compound & symmetry & theory & lowest principal plasma energy [eV] & integrated solar absorptance A$_{sol}$ of an optically flat surface [%] & plasmonic quality factor −ε$_1$/ε$_2$ at 633 nm & reflectivity at 633 nm [%] & reflectance difference between polarizations at 633 nm [points] & ratio of the second-largest to the largest principal plasma energy \\
\hline
tetragonal LuHfN$_2$ & #141 & DFT-r2SCAN & 6.38 & 26 & 4.72 & 87 & 10 & 1 \\